Q: What does DFT-r2SCAN give for CsSc$_2$Zr$_2$N$_5$ (#194)?
A: The elongation of the crystal's equilibrium form is 1 and the percentage of total facet area from the dominant form in the equilibrium morphology is 87 %.